formula	method	pore-limiting diameter [angstrom]	E_b(CO2) [kJ mol⁻¹]	E_b(C2H2) [kJ mol⁻¹]	binding energy of xenon [kJ mol⁻¹]
[Mg(TiF6)(pyrazine)2]_n (ε = +1%)	PBE-D4	3.59	46.4	50.0	31.6